Calculated properties

DFT-PBEsol predicts that TlAlF₄ (thallium tetrafluoroaluminate) (space group P4/mmm) (uniaxially strained by +3% along [001], zero transverse strain) (remark: without LO-TO splitting) has an ω_max(Γ) of 618 1/cm. DFT-PBEsol predicts that LaB₆ (lanthanum hexaboride) (space group Pm-3m) has a K0 of 181 GPa. Experimentally, it has a bulk modulus of 164 GPa (CaB6 type). WC predicts that 6H-carborundum has a reciprocal of the direction-averaged inverse hole effective mass of 0.625 m_0. Experimentally, SiC (P63mc) has a hole mass of 1 m_e (6H, single overall value). DFT-PBE predicts that ordered Ta₀.₅Nb₀.₅Sb (space group Imm2) (remark: doubtful) has an arithmetic mean of the Voigt and Reuss shear moduli of 55.28 GPa, a VRH Young's modulus of 145.4 GPa, a ν_VRH of 0.315, a polycrystalline longitudinal sound velocity of 4.520 km/s, a vt (polycrystal) of 2.347 km/s and a θD from the mean sound velocity of 281.7 K.